Compound; Symmetry; Functional; Remark; Result
Ca2ZnSb2; Cmc21, no. 36; r2SCAN+rVV10; -; energy spacing of the two uppermost valence bands 0.05 eV
Y3Au3Zn8; C2/m; r2SCAN; metallic, and in good metals electrons carry most of the heat; "B/G 2.93; longitudinal elastic wave velocity (v_l) 3.99 km s⁻¹; speed of sound (transverse waves) 1.93 km s⁻¹; average speed of sound 2.17 km s⁻¹; T_Debye 246 K; lower limit of lattice thermal conductivity 0.63 W m-1 K-1"